When a surface In atom (bonded to 4 O, and to F of the adsorbate; 1.0 Å below the adsorbate-free surface's top heavy atom) beside reacted F2 (split into 2 × F (on In)) on (111)-oriented bixbyite In2O3 with a bare surface (coverage 0.56 per nm²) is calculated with r²SCAN on r²SCAN+rVV10 geometries (remark: other products may be lower), the ground-state partial charge on In from Bader analysis is 1.92 e and the Bader charge on In in the core-hole state, including the charge of the hole is 2.32 e.